Simulation summary

1. Al3Sc (space group Pm-3m), free-standing 1.02 nm thick (100) film, 5 atomic layers, both faces Al-terminated, 300 K, current along [010]: RPBE on rescaled r2SCAN geometries (remark: not checked against measurements) Sharvin conductance per width G_Sh/W at a Fermi-level offset of -0.2 eV 7.44 G₀/nm, Sharvin conductance per width G_Sh/W at a Fermi-level offset of -0.1 eV 6.51 G₀/nm, Sharvin conductance per width G_Sh/W at a Fermi-level offset of +0.1 eV 8.28 G₀/nm, Sharvin conductance per width G_Sh/W at a Fermi-level offset of +0.2 eV 8.61 G₀/nm
2. otherwise bare Si(001)-(2×1), reaction CH2* → CH* + H* (decomposition of an adsorbed fragment; the group's H moves to a surface Si atom that is two bonds from its site) bridging the two atoms of one dimer (Si and Si), cell cross-section 2.36 nm² parallel to the surface: transition-state theory on RPBE//r2SCAN+rVV10 (remark: r2SCAN+rVV10 missed its lab check on barriers) log10 of k in 1/s for the activated step at a temperature of 400 °C -2.6, log10 of k in 1/s for the activated step at a temperature of 600 °C 1.0, log10 of k in 1/s for the activated step at a temperature of 800 °C 3.3, log10 of k in 1/s for the activated step at a temperature of 1000 °C 4.9
3. amorphous InGaZnO_x (In/Ga/Zn molar ratio 4/2/3), O atom (bonded to 3 In and 1 Zn at 2.07 to 2.20 Å), defect-free, melt-quenched sample 1: LAK on r2SCAN geometries (remark: such values missed their lab check; a learned potential made the glass) C_Q(¹⁷O) -1.85 MHz
4. beta-silicon nitride, C-for-N substitution (C(N)), C3 geometry, q = +1: RPBE at r2SCAN's lattice bond length r(C–N) in the defect centre 1.687 Å
5. gaseous CrOF2⁻, quartet, anion of: difluorooxochromium: ωB97X-D3(BJ) R_Cr–O 1.626 Å, distance from the chromium centre to a ligand fluorine atom 1.849 Å, F–Cr–F angle 119 deg, F-Cr-O bond angle 121 deg
6. amorphous InGaZnO4 of low density (5.53 g/cm³), O atom (bonded to 2 In, 1 Ga and 2 Zn; to 1 In, 1 Ga and 2 Zn without the defect; 2.51 Å from the defect) at an O vacancy holding one H (charge -1; as H on metal; the missing O was bonded to 3 In and 1 Ga; nearest metals Ga at 2.0 Å, In at 2.2 Å, In at 2.3 Å, In at 2.7 Å and In at 3.0 Å): LAK on r2SCAN geometries (remark: such values missed their lab check; a learned potential made the glass; metals trap two of the electrons, and in HSE06 such forms are almost never as stable as charge +1) C_Q(¹⁷O) -0.78 MHz
7. Al (space group Fm-3m), free-standing 1.15 nm thick (111) film, 5 atomic layers, 300 K, current along [10-1]: RPBE on rescaled r2SCAN geometries (remark: not checked against measurements) Sharvin conductance per unit width 20.3 G₀/nm, ballistic electrical conductance divided by cross-section area 1.34 ×10¹⁵ S/m², area-normalized ballistic conductance relative to bulk 0.929, σ/σ_bulk (same constant τ) 0.777
8. amorphous TiO2 with 4.1 OH/nm², tetrakis(dimethylamido)titanium adsorbed on a full inhibitor layer of butanethiol (bound by BuSH + OH* → C4H9S* + H2O; 2.7 per nm²), less one molecule per cell,, 1.46 nm² supercell, gas pressure 10 Pa: transition-state theory on HSE06-D3(BJ)//r2SCAN+rVV10 (remark: not checked against measurements; one patch of a glass that a learned potential made; with estimated vibrations) base-10 logarithm of the equilibrium fractional coverage of the intact adsorbate at 250 °C, without reactions -1.4
9. tetragonal copper dialuminide (space group #140), He diffusing interstitially, slowest diffusion direction, parallel to the (001) plane: r2SCAN+rVV10 + harmonic transition-state theory on rescaled r2SCAN geometries and vibrations (remark: not checked against measurements; most of the impurity would be trapped at vacancies, so a measured diffusivity would be lower) log10 diffusivity (m²/s, T = 100 °C) -21.7, log10 diffusivity (m²/s, T = 400 °C) -14.8, log10 diffusivity (m²/s, T = 800 °C) -11.5, diffusion activation energy Q (from the slope of the Arrhenius plot at 400 °C) 1.16 eV, log₁₀[D₀/(m² s⁻¹)] at 400 °C -6.1
10. amorphous SiO2 with 4.1 OH groups/nm², N atom (in a molecule with no bond to the surface; bonded to C and N; accepting an H bond from O) of intact adsorbed 1,2,4-triazole, θ = 0.69 nm⁻²: r2SCAN on r2SCAN+rVV10 geometries (remark: one small patch, and a learned potential made the glass; the surface is metastable, as it has a lower form) ground-state q_Bader(N) -0.75 e, atoms-in-molecules (AIM) charge on N with the core vacancy present and its charge counted -0.74 e, core-hole-induced increase in the adsorbate's Bader electron count (overestimates CT) 0.11
11. gas-phase reaction CF3CHCHC(CF3)O → CF2CCHC(CF3)O + HF: transition-state theory on ωB97M(2)//PBE0-D3(BJ) with Lindemann falloff (remark: the same calculation in ωB97M-V missed its lab check on main-group rates) log10 of the rate coefficient in s⁻¹ at 300 °C with N2 as bath gas at 100 Pa -15.8
12. the gas-phase dissociative ionization e⁻ + Mo(NtBu)(OH)2 → Mo(OH)2⁺ + NtBu + 2 e⁻: PBE0-D3(BJ)//ωB97X-D3(BJ) (remark: not checked against measurements; a ground state's spin is unsure) thermochemical threshold at 0 K 11.60 eV
13. Os2Al3 (space group I4/mmm): LAK (remark: not checked against measurements) Sharvin conductance per unit area through the (001) plane 0.230 ×10¹⁵ S/m², Sharvin conductance per unit area through the (100) plane 0.535 ×10¹⁵ S/m², Sharvin conductance per unit area through the (110) plane 0.555 ×10¹⁵ S/m², Sharvin conductance per unit area through the (101) plane 0.526 ×10¹⁵ S/m², Sharvin conductance per unit area through the (111) plane 0.551 ×10¹⁵ S/m², ⟨G/A⟩ in the ballistic limit, averaged over all plane normals 0.467 ×10¹⁵ S/m²
14. rhombohedral PZT 50/50 (space group #160), Cu in an interstitial position (Cu(i)): G0W0 from r2SCAN + r2SCAN relaxation energies (remark: a lower state may be missing; less sure for a partly filled d or f shell; the host's gap is unsure; not converged with the cell's size; not checked against measurements) trap level E_t − E_v (2+/3+) 0.89 eV, trap level E_t − E_v (+/2+) 2.07 eV
15. m-hafnia, vacancy–H complex (V(O)–H(i)), lowest-energy configuration for each charge state: HSE (remark: not checked against measurements) relaxation volume for q = -2, E_F at the VBM 2.4 Å³, relaxation volume of the defect with charge -2, electron chemical potential at the CBM 2.3 Å³
16. GaSb (space group F-43m), coherent twin boundary on (111), a rotation twin, under 3% compressive strain along the plane's normal, counting the work against that constant stress: HSE06 on r2SCAN geometries (remark: not checked against measurements) planar fault energy 26.4 mJ/m²